First-principles data

formula	system	functional	remark	carrier fraction in layer 1 (counted from the bottom) at 1×10¹³ cm⁻² electron doping	carrier fraction in layer 2 (counted from the bottom) at 1×10¹³ cm⁻² electron doping	carrier fraction in layer 3 (counted from the bottom) at 1×10¹³ cm⁻² electron doping	carrier fraction in layer 1 (counted from the bottom) at 3×10¹³ cm⁻² electron doping	carrier fraction in layer 2 (counted from the bottom) at 3×10¹³ cm⁻² electron doping	carrier fraction in layer 3 (counted from the bottom) at 3×10¹³ cm⁻² electron doping
3-layer stack of InSe in AbbA CaaC AbbA stacking	sites lettered from the bottom, anions in capitals, doped by two symmetric gates, carriers at 300 K, atoms held fixed	LDA	not checked against measurements	0.33	0.34	0.33	0.33	0.33	0.33